Calculated properties

Ag4 Cu1 in I4/mmm, neutral Ag-on-Cu antisite (Ag_Cu), simulation box of 25 atoms by HSE06 => N(E) within ~0.4 eV of E_F 0.222 states/eV per atom
Au7In6Sb2 in P-3m1 by HSE06 => N(E) within ~0.4 eV of E_F 0.342 states/eV per atom
Mn3Cu3Se8 in R-3m, neutral Mn-on-Cu antisite (4-fold site), 28-atom cell by PBEsol => N(E) within ~0.4 eV of E_F 0.626 states/eV per atom, spin polarization near the Fermi level -15.64 %, total spin moment per cell 18.85 μ_B, largest local magnetic moment (spin contribution) 3.466 μ_B
Co1 Ni1 Pd2 in P-6m2 by r2SCAN => N(E) within ~0.4 eV of E_F 1.011 states/eV per atom, spin polarization near the Fermi level -72.04 %, largest local magnetic moment (spin contribution) 2.191 μ_B
Mo1 Ta1 Ti1 W1 in F-43m, neutral Mo vacancy (V_Mo), simulation box of 32 atoms by HSE06 => N(E) within ~0.4 eV of E_F 0.985 states/eV per atom
Co1 Ru5 in R32 by PBEsol => N(E) within ~0.4 eV of E_F 0.969 states/eV per atom
Ga1 N2 Ti7 in Fm-3m, O substituting for N (O_N), 1/8 substitution by r²SCAN+D3(BJ)-ATM (remark: doubtful: the average over energy may be far from the value at the Fermi level itself, and can even change the other way) => N(E) within ~0.4 eV of E_F 0.810 states/eV per atom
LaIrSiN in P4/nmm, Bi substituting for Ir, 1 in 8 by HSE06 => N(E) within ~0.4 eV of E_F 0.264 states/eV per atom
La3 Sb5 Ti1 in P63/mcm by rev-vdW-DF2 => N(E) within ~0.4 eV of E_F 0.375 states/eV per atom
Au1 Zn2 Zr1 in Cmcm by HSEsol => N(E) within ~0.4 eV of E_F 0.369 states/eV per atom
Nb1 Si4 Ti1 in C2/m by r2SCAN => N(E) within ~0.4 eV of E_F 0.385 states/eV per atom
Ca2Pd3Si in R-3m, Ga substituting for Si, 1 in 4 by MS-PBEl => N(E) within ~0.4 eV of E_F 0.336 states/eV per atom